Computed values

With SCAN, we obtain for In3Ga3Sb4As2 (P3m1) (remark: doubtful: it includes the strain energy of another functional's geometry) a ΔE_f of -0.16 eV atom⁻¹.

With MACE-MPA-0 (machine-learned potential), we obtain for Co2MnNiB2 (Fmm2) a polycrystalline shear modulus in the Voigt-Reuss-Hill approximation of 111.6 GPa, an E_Hill of 281.3 GPa, a Poisson's ratio ν_H in the Hill approximation of 0.260, a longitudinal sound velocity v_l (polycrystalline) of 6.600 km s⁻¹, an aggregate shear-wave velocity V_S of 3.759 km s⁻¹ and a Debye temperature (elastic) of 601.0 K.